Simulation summary

Q: What does derived from HSE06, and from the study of self-trapping (r2SCAN, with the carrier's self-interaction removed), with any spin-orbit correction give for Hf7SiO16 (space group P1)?
A: The calculated separation of the self-trapped hole level from the CBM (any SOC correction included in the gap) is 3.79 eV.

Q: What does derived from HSE06, and from the study of self-trapping (r2SCAN, with the carrier's self-interaction removed), with any spin-orbit correction give for Ruddlesden-Popper Sr2TiO4 (space group I4/mmm)?
A: The calculated separation of the self-trapped hole level from the CBM (any SOC correction included in the gap) is 1.93 eV.

Q: What does derived from HSE06, and from the study of self-trapping (r2SCAN, with the carrier's self-interaction removed), with any spin-orbit correction give for K2NiF4-type Ca2GeO4 (space group I4/mmm)?
A: The calculated separation of the self-trapped hole level from the CBM (any SOC correction included in the gap) is 3.10 eV.

Q: What does derived from HSE06, and from the study of self-trapping (r2SCAN+rVV10, with the carrier's self-interaction removed), with any spin-orbit correction give for Hf3GeO8 (space group I-42m)?
A: The calculated separation of the self-trapped hole level from the CBM (any SOC correction included in the gap) is 4.83 eV.